Simulation summary

| crystal | system | method | TS C···H distance (bond cleavage) [Å] | magnitude of the TS imaginary frequency with the slab atoms held fixed [cm^-1] | net Bader charge of the adsorbate at the transition state [e] | ΔZPE‡ (forward) [eV] |
|---|---|---|---|---|---|---|
| the reaction Sc(acac)3* → Sc(CH3C(O)CHC(CH2)O)(acac)2* + H* on Al/Sc-terminated Al3Sc(111) precovered with 3.4 C2H5 per nm² | 2.03 nm² cell, acac: acetylacetonate | rev-vdW-DF2 | 1.53 | 1215 | -2.96 | -0.18 |